## CoAl [Pm-3m], O trapped at a vacancy of Co, O next to 1 Co and 4 Al
PBEsol on rescaled r²SCAN geometries results
remark: not checked against measurements; run without spin, though r2SCAN would give the crystal moments
interstitial O–vacancy binding energy without zero-point correction (positive = attractive): 1.91 eV
vacancy trap binding energy for the oxygen interstitial (attraction positive, r2SCAN ZPVE included): 1.91 eV

## ScBe5 [P6/mmm, hexagonal], at the r2SCAN equilibrium geometry
r²SCAN + Boltzmann transport with a constant mean free path results
remark: this method missed its lab check
Hall carrier concentration nH at 295 K (from the magnitude of the mean RH): 3.81 ×10²² cm⁻³
Hall mobility per nanometre of carrier mean free path (T = 295 K): 1.40 cm2/V·s

## tetragonal (P42/nmc) HfO2 with Ce on 6.25% of the cation sites, clamped to the polar phase's (001) plane at -1% biaxial strain, in its own lowest orientation, one quasi-random Hf30Ce2O64 cell
DFT (LDA) results
remark: not checked against measurements
shortest lattice parameter of the pseudocubic cell: 4.956 Å
intermediate edge length of the pseudocubic cell: 5.045 Å
long-axis lattice parameter of the pseudocubic cell: 5.148 Å

## gallium zinc oxide (amorphous, 1 Ga per 2 Zn), O atom (bonded to 4 Zn at 1.95 to 2.02 Å), quenched sample no. 2, free of defects
r²SCAN with semicore states results
remark: such values missed their lab check; a learned potential made the glass
C_Q(¹⁷O): 3.97 MHz

## amorphous TiO2 surface with an OH density of 4.1 nm⁻², reaction O-H* + Ru(tmm)(CO)3 → O-Ru(CO)3(tmm·H)* (Ru(tmm)(CO)3 = tricarbonyl(trimethylenemethane)ruthenium) at a full inhibitor layer of bis(dimethylamino)dimethylsilane (bound by SiMe2(NMe2)2 + H* → SiC4H12N* + C2H7N; 2.0 per nm²), less one molecule per cell,, lateral cell area: 1.46 nm²
r²SCAN+rVV10 results
remark: not checked against measurements; one patch of a glass that a learned potential made
ΔE‡ relative to the separated reactants: 0.42 eV
activation barrier from the adsorbed state: 1.21 eV
ΔE‡ shift of the TS level by the inhibitor (inhibited − uninhibited, best site on each): 0.14 eV
reaction energy from the separated reactants to the adsorbed products: -0.76 eV

## Nb5Cu4Si4 [I4/m, tetragonal], at the r2SCAN equilibrium geometry
PBEsol + Boltzmann transport with a constant relaxation time results
remark: the same calculation in r2SCAN missed its lab check on Hall coefficients for a constant mean free path
ordinary Hall effect (OHE) coefficient in a weak a-axis magnetic field at 295 K (negative for electrons): -0.210 ×10⁻¹⁰ m³/C
weak-field ordinary Hall constant at 295 K for a c-axis field (positive if hole-like): -13.8 ×10⁻¹⁰ m³/C
direction-averaged ordinary low-field Hall coefficient RH at 295 K (negative for electrons): -4.74 ×10⁻¹⁰ m³/C

## the reaction cyclo[C(CH2)CHCHCHCH]* + O* → cyclo[C(CH)CHCHCHCH]* + OH* on Ir(111)
RPBE//rev-vdW-DF2 results
remark: not checked against measurements
ΔEr (each adsorbed species calculated separately): 0.87 eV

## Lu3Pd4 [R-3], r2SCAN structure
LAK + Boltzmann transport with a constant mean free path results
remark: the same calculation in r2SCAN missed its lab check; the mean Hall coefficient's sign depends on the scattering that is assumed
ordinary Hall effect (OHE) coefficient in a weak a-axis magnetic field at 295 K (negative for electrons): 2.45 ×10⁻¹⁰ m³/C
weak-field ordinary Hall constant at 295 K for a c-axis field (positive if hole-like): 0.656 ×10⁻¹⁰ m³/C
direction-averaged ordinary low-field Hall coefficient RH at 295 K (negative for electrons): 1.85 ×10⁻¹⁰ m³/C

## wurtzite GaN with La on 16.7% of the cation sites, (0001) film at +3% biaxial strain, one quasi-random Ga40La8N48 cell, single domain
DFT-PBEsol results
remark: not checked against measurements
e33: 1.35 C/m²
e31: -0.31 C/m²
e15: -0.26 C/m²
effective thin-film piezoelectric coefficient e31,f: -0.78 C/m²

## gas-phase electron-impact dissociative ionization FeH(CO) + e⁻ → H⁺ + Fe(CO) + 2e⁻
ωB97M-V//ωB97X-D3(BJ) results
remark: not checked against measurements; a ground state's spin is unsure
thermodynamic threshold energy at 0 K: 16.73 eV

## diamond (carbon), Ni_C, spin state with total moment 3 μB for defect charge -1 and 2 μB for defect charge -2
DFT (r2SCAN) results
remark: such energies were too low in their lab check
vertical photoionisation energy for electron release from charge state -2: 0.31 eV
vertical PL energy, valence band hole captured by the defect at q = -2: 4.05 eV

## the gas-phase reaction Mo(CO)5 + Si(OH)(CH3)(OSiH3)2 → MoH(OSi(CH3)(OSiH3)2)(CO)5, second reactant: a molecular model of a silanol beside a methyl; surface modeled: a low-k organosilicate
PBE0-D3(BJ)//ωB97X-D3(BJ) results
remark: not checked against measurements
activation enthalpy at 298 K relative to the separated reactants on the singlet surface: 71.8 kJ mol⁻¹